At the r²SCAN level, Ag2PO4 in I4/mmm shows a unit-cell parameter a of 7.296 angstrom and a lattice parameter c of 8.998 angstrom.
According to HSE06, Cs2 S3 Te1 Y2 in P3m1 has a unit-cell parameter a of 4.182 angstrom, a lattice parameter c of 16.53 angstrom, a ρ of 4.426 g/cc, an average nearest-neighbor distance of 3.003 angstrom and a minimum nearest-neighbour distance of 2.786 angstrom.